Calculated properties

formula	space group	functional	result
monoclinic Ba4SrU3O12	C2	r²SCAN+U	m_e* (DOS) 2.5 mₑ; effective conduction band density of states (300 K) 1e+20 cm⁻³; gap to the next-higher conduction band in the same spin channel 0.18 eV; separation between E_c↑ and E_c↓ 0.42 eV; valence-band density-of-states effective mass 10 mₑ; N_V (300 K) 8.4e+20 cm⁻³
monoclinic ordered Sc3Te0.5Se1.5	P2_1/m	r2SCAN	magnetization 0.041 T; spin polarization at E_F 17 %
Ba2MgZn	P4/mmm	r2SCAN	unscreened free-carrier plasma energy ħω_p 4.14 eV; lowest bare plasma energy over all polarisations 4.06 eV; lowest-energy plasmon 7.87 eV; plasmonic figure of merit −ε′/ε″ at 633 nm 0.08; solar absorptance of an opaque sample 39 %; visible light transmission (VLT) through a 10 nm film 33 %
rhombohedral V3WTe7Se	R3m	r²SCAN+rVV10	volume per atom 25 Å³ per atom
orthorhombic Sr3Pd2Zn3	Cmcm	r2SCAN	Sr-4d N(E_F) per eV per Sr atom 0.64; Pd-4d N(E_F) per eV per Pd atom 0.12; Zn-3d N(E_F) per eV per Zn atom 0.006
cubic Sr2IrPtZn6	Fm-3m	r2SCAN	bare plasma frequency ω_pl 4.00 eV; root-mean-square Fermi velocity 8.70 ×10⁵ m/s; product of resistivity and mean free path 28.8 ×10⁻¹⁶ Ω m²
hexagonal Zr6Pt2P	P-62m	r2SCAN	ε_2^inter(3 eV) 12; ε_2^inter(5 eV) 12
BaRhIn	P213	r2SCAN	number of 5p electrons per barium atom in filled states 5.9; centroid of the occupied Ba 5p PDOS (E_F = 0) -13.79 eV; number of 4d electrons per rhodium atom in filled states 8.7; centroid of the occupied Rh 4d PDOS (E_F = 0) -1.81 eV; number of 5s electrons per indium atom in filled states 1.4; centroid of the occupied In 5s PDOS (E_F = 0) -5.60 eV